Interstitial carbon in β-silicon nitride (charge +3, spin 1/2, about Cs symmetry, nucleus: Si with 4 N at 1.67 to 1.89 Å and 1 C at 2.18 Å, 2.18 Å from the atom with the most spin, mean of 2 alike) was studied in HSE06 hybrid DFT (remark: the isotropic part lacks core polarization), where its ²⁹Si A-tensor principal component of least magnitude equals -9.82 MHz, its median-magnitude eigenvalue of A(²⁹Si) equals -10.6 MHz and its ²⁹Si A-tensor eigenvalue of greatest magnitude equals -12.0 MHz.